Q: What does r²SCAN give for CrPd3 (I4/mmm) (at 2.5 GPa)?
A: The net magnetization is 0.84 μ_B/atom.

Task: estimate the HSE result for Zr2Pr2O5S2 (I4/mmm).
Answer: net magnetization 0.36 μ_B/atom